Formula	Space group	Theory	Difference between the minimum direct gap and the fundamental gap (HSE06+SOC) [eV]
ordered Cs1.5Rb0.5PbSn	C2	HSE06 with spin-orbit coupling	0.17